Calculated properties

At the r2SCAN meta-GGA level, K2Ba10Ca2Ni7O27 [C2] shows a largest site-resolved magnetic moment of 1.90 μ_B, a magnetization of 0.07 T, an absolute spin polarisation at the Fermi level of 94 % and an energetic preference for ferromagnetism over the lowest-lying alternative ordering of 9 meV per magnetic atom.

At the DFT (PBEsol) level, Ti4CoPd11 [Amm2] shows a largest site-resolved magnetic moment of 0.58 μ_B, a magnetization of 0.02 T, an absolute spin polarisation at the Fermi level of 66 % and an energetic preference for ferromagnetism over the lowest-lying alternative ordering of 4 meV per magnetic atom.

At the r²SCAN+rVV10 level, Fe2SeS2 [C2/c] shows a largest site-resolved magnetic moment of 3.54 μ_B, a magnetization of 0.29 T and an absolute spin polarisation at the Fermi level of 38 %.

At the r2SCAN meta-GGA level, MnNi2 [I41/amd] (remark: the magnetic order is undecided) shows a largest site-resolved magnetic moment of 3.56 μ_B, a magnetization of 1.65 T, an absolute spin polarisation at the Fermi level of 35 % and an energetic preference for ferromagnetism over the lowest-lying alternative ordering of 2 meV per magnetic atom.

At the r²SCAN+rVV10 level, CuHfTaTe5 [R3m] (remark: the magnetic order is undecided) shows a largest site-resolved magnetic moment of 0.45 μ_B, a magnetization of 0.00 T, an absolute spin polarisation at the Fermi level of 0.00 % and an energetic preference for ferromagnetism over the lowest-lying alternative ordering of -1 meV per magnetic atom.

At the r²SCAN+rVV10 level, CoTiW2S6 [Cmcm] shows a largest site-resolved magnetic moment of 1.92 μ_B, a magnetization of 0.00 T, an absolute spin polarisation at the Fermi level of 0.00 % and an energetic preference for ferromagnetism over the lowest-lying alternative ordering of -89 meV per magnetic atom.

According to r2SCAN meta-GGA, HfZr2C [Cm] (remark: the magnetic order is undecided) has a largest site-resolved magnetic moment of 0.06 μ_B, a magnetization of 0.00 T, an absolute spin polarisation at the Fermi level of 1 % and an energetic preference for ferromagnetism over the lowest-lying alternative ordering of 2 meV per magnetic atom.

At the r²SCAN+U level, Cu9Ta10F60 [P-1] (remark: the magnetic order is undecided) shows a largest site-resolved magnetic moment of 0.21 μ_B, a magnetization of 0.01 T, an absolute spin polarisation at the Fermi level of 99 % and an energetic preference for ferromagnetism over the lowest-lying alternative ordering of 1 meV per magnetic atom.